First-principles data

- Mo2O2BrCl7 [P1]: r²SCAN+rVV10 energy of mixing from MoOCl4 and MoOBr4 in the I4 structure 1.280 meV/atom
- MgHgO2 [R-3m]: DFT (LDA) (remark: without LO-TO splitting) highest zone-center phonon frequency 691 cm⁻¹
- B2CS [I-42d]: DFT-r2SCAN hole mass (harmonic mean over directions) 0.326 m_e, shear modulus (Hill average) 225.0 GPa, Young's modulus (Hill average) 503.5 GPa, elastic constant C11 475.0 GPa, elastic constant C12 72.76 GPa
- BaSrBi2O2Se3 [Cm]: LAK (remark: doubtful: it includes the strain energy of another functional's geometry) formation energy -1.66 eV per atom
- AgBiSCl2 [Cmcm]: DFT-PBEsol shear modulus (Hill average) 18.05 GPa, Young's modulus (Hill average) 48.11 GPa, Poisson's ratio (Hill average) 0.333, longitudinal speed of sound in a polycrystal 3.464 km/s, transverse speed of sound in a polycrystal 1.735 km/s
- tellurium disulfide [C2]: PET-MAD-S 1.6+D3(BJ) (machine-learned potential) (remark: doubtful: it relaxed to a cell whose proportions differ from the given one's by over 8%) volume 25.9 Å³ per atom
- CsZnGaF6 [P312], on the lattice of CsZnAlF6: DSH calculated band gap 11.80 eV
- MgPtTe [F-43m]: DFT (LDA) formation energy -0.68 eV per atom
- Pb4SeTe3 [Cmmm]: revTPSS (remark: doubtful: it includes the strain energy of another functional's geometry) formation energy -0.43 eV per atom
- La2Y2PSbBi2 [P2/m], +1.2% biaxial strain in the (100) plane: r²SCAN+SOC density of states within about 0.2 eV of the Fermi level 0.145 states/eV per atom
- orthorhombic nickel germanide [Pnma], -1.5% uniaxial strain along [010]: r²SCAN+rVV10 (remark: doubtful) energy relative to the unstrained cell 0.746 meV/atom
- Ba2Cu2HfSe5 [C2/m]: HISS calculated band gap 1.17 eV
- CaC2-type barium peroxide, -1% uniaxial strain along [100]: DD-r²SCANH calculated smallest direct gap 5.152 eV
- Ni5Pb [Cmmm]: DFT-HSE06 (remark: doubtful: it relaxed to a cell whose proportions differ from the given one's by over 8%) lowest optical phonon at the zone centre (negative if imaginary) -32.90 cm⁻¹
- Sr2TeBr2 [R-3m]: DFT (LDA) bulk modulus 21 GPa
- B1 yttrium nitride, +0.5% biaxial strain in the (001) plane: HISS (remark: without LO-TO splitting) highest zone-center phonon frequency 255 cm⁻¹